Simulation summary

Compound  Symmetry  Case  Theory  Remark  Surface energy [J/m2]
monoclinic Sr3GeBr2  C2/m  (001) facet  r²SCAN  may be polar  0.46